* amorphous TiSi2O6, one Kr atom: r2SCAN on r2SCAN+rVV10 geometries (remark: not checked against measurements; a learned potential made the glass) median activation energy of permeability for 5 model cells (peak of the lowest-barrier path across the glass, gas-phase reference) 2.29 eV